{"compound": "ordered Ge0.75Si0.25O2", "space_group": "R-3", "system": "+1.2% (0001) biaxial strain", "method": "GGA-PBEsol", "unit cell dimension a [angstrom]": 6.601, "cell length c [angstrom]": 8.112, "density [g/cm^3]": 6.085, "mean NN distance [angstrom]": 1.865, "shortest center-to-vertex distance in the Ge coordination polyhedron [angstrom]": 1.910, "longest Ge–neighbour distance in the first coordination sphere [angstrom]": 1.970}
{"compound": "CdZnSn2O6", "space_group": "R3", "method": "MACE-MPA-0+D3(BJ) (machine-learned potential)", "modulus of rigidity (Hill average) [GPa]": 43.14, "Young's modulus (Voigt–Reuss–Hill average) [GPa]": 117.6, "elastic stiffness coefficient c11 [GPa]": 264.0, "elastic stiffness coefficient c12 [GPa]": 136.2, "elastic stiffness coefficient c13 [GPa]": 87.36, "elastic stiffness coefficient c33 [GPa]": 179.8}
{"compound": "Zr5Ge3", "space_group": "P63/mcm", "system": "+3% uniaxial strain along [0001]", "method": "GGA-PBEsol", "remark": "doubtful", "energy relative to the unstrained structure [meV atom⁻¹]": 11.63}
{"compound": "copper gallium silicide (CuGaSi)", "space_group": "P4/nmm", "method": "PET-MAD-S 1.6 (machine-learned potential)", "minimum optical phonon frequency ω_min at the Γ point (imaginary modes negative) [cm-1]": -70.26}
{"compound": "lead ruthenium oxide (PbRuO3)", "space_group": "Pm-3m", "method": "GGA-PBEsol", "electronic DOS in a window of about ±0.2 eV centered on the Fermi energy [states/eV per atom]": 0.652, "spin polarization around the Fermi energy [%]": -1.06, "largest local magnetic moment (spin contribution) [μB]": 0.817}
{"compound": "PbHg2ZnTe4", "space_group": "Pmm2", "system": "+1% biaxial strain in the (001) plane, other dimensions held", "method": "HSE06", "computed direct band gap [eV]": 1.250}
{"compound": "HfNiAl2", "space_group": "I4/mmm", "system": "at 4.5 GPa", "method": "r²SCAN", "electronic DOS in a window of about ±0.2 eV centered on the Fermi energy [states/eV per atom]": 0.603}
{"compound": "BaLaAlO4", "space_group": "I4mm", "method": "GGA-PBEsol", "Debye temperature from elastic constants [K]": 463.8}